With GFN1-xTB (tight binding), we obtain for Si7C in No. 215 a DOS near E_F (about ±0.4 eV) of 0.271 states/eV per atom.
Calculations on a neutral N vacancy (next to 3 Ti and 3 V) in ZrTiVN3 in P3m1 (24-atom cell) with GGA-PBE yield a DOS near E_F (about ±0.4 eV) of 0.488 states/eV per atom and a total magnetization of the cell of 0.058 μB.
Calculations on KNa3 in No. 225 with GGA-PBE yield a DOS near E_F (about ±0.4 eV) of 0.488 states/eV per atom, a G_Hill of 2.52 GPa, a polycrystalline Young's modulus (Hill) of 6.75 GPa and a polycrystalline Poisson's ratio ν (Hill average) of 0.339.
Calculations on a neutral vacancy on the silicon sublattice (next to 2 C) in Si2CGe in No. 25 (32 atoms/cell) with LDA yield a DOS near E_F (about ±0.4 eV) of 0.203 states/eV per atom.
With GFN1-xTB (tight binding), we obtain for a neutral Se vacancy (site 1 of 4) in TaWMo2Se8 in Pmm2 (24-atom cell) a DOS near E_F (about ±0.4 eV) of 0.318 states/eV per atom.
With GGA-PBEsol, we obtain for a neutral Ta vacancy (site 1 of 3) in TaNbP2 in Cm (36-atom cell) a DOS near E_F (about ±0.4 eV) of 0.388 states/eV per atom.
With r2SCAN+rVV10, we obtain for tantalum-site hafnium in TaV2 Laves phase in No. 227 (1/8 substitution) (remark: doubtful) a DOS near E_F (about ±0.4 eV) of 1.118 states/eV per atom.
Calculations on a neutral native carbon interstitial in α-Ta2C (biaxially strained by -1.5% in the (0001) plane, cell of 27 atoms) with GGA-PBE yield a DOS near E_F (about ±0.4 eV) of 0.269 states/eV per atom.